DFT results

Q: What does r2SCAN+rVV10//rev-vdW-DF2 give for the reaction Ir(C2H4)2Cp(g) → Ir(s) + 23/4 C(s) + 13/4 CH4(g) (remark: this method missed its lab check, putting depositions too far uphill)?
A: The electronic reaction energy is -5.27 eV, the reaction free energy with each gas at 1 bar (200 °C) is -6.58 eV, the reaction free energy with each gas at 1 bar (300 °C) is -6.82 eV and the reaction free energy with each gas at 1 bar (400 °C) is -7.06 eV.

Task: estimate the r2SCAN meta-GGA result for an O atom (of a hydroxyl; neighbours Ga at 1.88 Å (which has 4 O), In at 2.14 Å (6 O); H at 0.973 Å; 0.97 Å from the defect) at interstitial H (charge +1; as a hydroxyl; nearest metals Ga at 2.4 Å, Ga at 2.6 Å, In at 2.7 Å, Ga at 2.9 Å and Ga at 3.6 Å) in indium gallium oxide (amorphous, 1 In per 5 Ga) (remark: such values missed their lab check; a learned potential made the glass; the sign means little, as η is near 1).
Answer: quadrupole coupling C_Q of ¹⁷O -6.02 MHz and field-gradient asymmetry η 1

Q: What does CCSD(T)//ωB97X-D3(BJ) give for electron-impact ion-pair formation from gas-phase TiOCl giving TiCl⁺ and O⁻ (remark: not checked against measurements; some of this molecule's thresholds have a large triples correction)?
A: The thermochemical threshold energy at 0 K is 12.83 eV.

Task: estimate the rev-vdW-DF2 result for C6H6 adsorbed on Si-terminated TiSi(210) (axes b < c < a) (remark: this method missed its lab check on binding energies).
Answer: harmonic free energy of adsorption at 10 Pa (200 °C) 0.48 eV, harmonic free energy of adsorption at 10 Pa (300 °C) 0.70 eV and harmonic free energy of adsorption at 10 Pa (400 °C) 0.92 eV

Task: estimate the scalar-relativistic MP2 result for the isolated neutral Ni–Ta diatomic system (state: lowest found, energy reference: free atoms) (remark: not checked against measurements).
Answer: interaction energy (0.35 Å apart) 7312.0 eV and interaction energy (0.7 Å apart) 704.9 eV

Task: estimate the HSE06 on r2SCAN geometries result for a Ga atom (bonded to 4 O; 2.99 Å from the defect) at interstitial H (charge +1; as a hydroxyl; nearest metals Zn at 2.5 Å, Zn at 2.5 Å, In at 2.7 Å, Ga at 3.0 Å and Ga at 3.0 Å) in a-InGaZnO₄ (cooling rate 270 K/ps) (remark: such values missed their lab check; a learned potential made the glass).
Answer: quadrupole coupling C_Q of ⁷¹Ga -6.8 MHz

Task: estimate the r2SCAN + T-matrix and Boltzmann transport result for Zr on Al's site in wurtzite AlN [P63mc] (charge +1, no free-carrier scattering, 1e20 defects/cm³) (remark: this method missed its lab check on dopants that give free carriers; the defect's scattering is probably a little low).
Answer: lattice thermal conductivity at 300 K (perpendicular to c) 142 W/(m K) and lattice thermal conductivity at 300 K (along c) 138 W/(m K)

Q: What does r2SCAN meta-GGA give for a Ga atom (bonded to 5 O; 3.73 Å from the defect) at an O vacancy holding one H (charge +1; as H on metal; the missing O was bonded to 2 In, 1 Ga and 1 Zn; nearest metals In at 2.1 Å, In at 2.2 Å, Ga at 2.2 Å, Zn at 2.6 Å and Zn at 3.6 Å) in amorphous In-Ga-Zn oxide (In:Ga:Zn = 1:3:2) (remark: not checked against measurements; a learned potential made the glass; without the cell's charged background, about 0.2 eV higher per unit of positive charge; with the core hole its sign may differ)?
A: The initial-state Ga 1s binding-energy shift (relative to its element's mean in the defect-free film) is 0.49 eV and the initial-state Ga 1s binding-energy shift (relative to the same atom without the defect) is 0.15 eV.

Q: What does r2SCAN+rVV10 give for the band of the O-H stretch of weakly hydrogen-bonded OH bonded to Hf (the higher in wavenumber of 2 such; one mode per cell) at the reacting site after the step O-H* + HfI4 → O-HfI3* + HI on hydroxylated m-HfO₂(1̄11) surface (OH coverage: 2.3 nm⁻² terminal, 2.3 nm⁻² bridging) (simulation cell of 1.3 nm²) (remark: not checked against measurements; the product may have lower forms)?
A: The infrared intensity (per cell, field normal to the surface) is 18 km/mol.

Task: estimate the HSE06 hybrid DFT result for F at O's lattice site in an m-HfO₂(010) stack between Pt(111) electrodes (3-fold Hf-coordinated site in m-HfO₂, 9.7 Å from the electrode's outermost plane at interface 1, 9.4×10¹³ cm⁻²) (remark: one site in one model; run without spin; not checked against measurements).
Answer: formation energy at the electrode's Fermi level (against F2 molecules and O2 molecules) -0.51 eV

Q: What does ωB97M-V//ωB97X-D3(BJ) give for the loss of CO from CoH(CO)₄ to give CoH(CO)₃ in the gas phase (remark: not checked against measurements)?
A: The bond dissociation energy at 0 K is 1.35 eV.

Q: What does RPBE//rev-vdW-DF2 give for the reaction CHNH* → CH* + NH* on W(110) (remark: not checked against measurements)?
A: The reaction energy (each species adsorbed separately) is -1.37 eV.

Task: estimate the HSE06 (partly with r2SCAN force constants) + T-matrix result for Sr at the Mg position in MgO [Fm3̄m, no. 225] (neutral charge state) (remark: not checked against measurements).
Answer: resonant phonon-scattering frequency 4.9 THz

Task: estimate the transition-state theory with Eckart tunneling on PW6B95-D3(BJ)//ωB97X-D3(BJ) result for the reaction of Rh(CH₂CHCH₂)₃ with H₂O₂ to form Rh(CH₂CHCH₂)₂(OOH) and CH₃CHCH₂ in the gas phase (remark: the same calculation in ωB97M-V missed its lab check on rates).
Answer: log10 of the rate constant in cm³ molecule⁻¹ s⁻¹ (100 °C, high-pressure limit) -20.9, log10 of the rate constant in cm³ molecule⁻¹ s⁻¹ (200 °C, high-pressure limit) -19.7, log10 of the rate constant in cm³ molecule⁻¹ s⁻¹ (300 °C, high-pressure limit) -18.8 and log10 of the rate constant in cm³ molecule⁻¹ s⁻¹ (400 °C, high-pressure limit) -18.2

Task: estimate the HSE06 + one-dimensional multiphonon theory result for an interstitial Ir atom in α-Al₂O₃ [R3̄c, no. 167] (net magnetization 0 μB (q = +1), 1 μB (q = 0)) (remark: one charge is never the lowest (negative U); from an extrapolated curve; depends on where the coupling is taken; such values missed their lab check badly, and real capture can be far faster).
Answer: direct multiphonon capture cross-section at 300 K (electron capture at charge +1) 9.3e-14 cm², direct multiphonon capture cross-section at 150 K (electron capture at charge +1) 1.5e-13 cm², direct multiphonon capture cross-section at 450 K (electron capture at charge +1) 7.1e-14 cm², direct multiphonon capture coefficient at 300 K (electron capture at charge +1) 1.8e-06 cm³/s and activation energy of the capture cross-section near 300 K (electron capture at charge +1) -0.02 eV

Q: What does ωB97M-V//ωB97X-D3(BJ) give for the gas-phase fragmentation of SF₅⁺ to F⁺ and neutral SF₄ (remark: not checked against measurements)?
A: The dissociation energy at 0 K is 9.42 eV.